{"compound": "ZrV4Ru5", "space_group": "#123", "system": "(110) surface, 8.4 Å film", "method": "r²SCAN+D3(BJ)", "workfunction [eV]": 4.6}
{"compound": "TiNb4Ge3", "space_group": "#140", "system": "(101) surface, 4.5 Å film", "method": "DFT (r2SCAN)", "workfunction [eV]": 4.1}